Calculations on CoFeV4O12 in P1 with r2SCAN+U yield a site-projected magnetic moment of Co of 2.59 μB and a site-projected magnetic moment of Fe of 3.43 μB.
With r2SCAN meta-GGA, we obtain for Mn2TiGa in P4/mmm a site-projected magnetic moment of Mn of 2.63 μB, a site-projected magnetic moment of Ti of -1.11 μB and a site-projected magnetic moment of Ga of -0.13 μB.
Calculations on Nb6AlSn in Pm-3 with r2SCAN meta-GGA yield a site-projected magnetic moment of Nb of 0.11 μB.
With r2SCAN meta-GGA, we obtain for EuCu2SiS4 in I-42m a site-projected magnetic moment of Eu of 6.85 μB.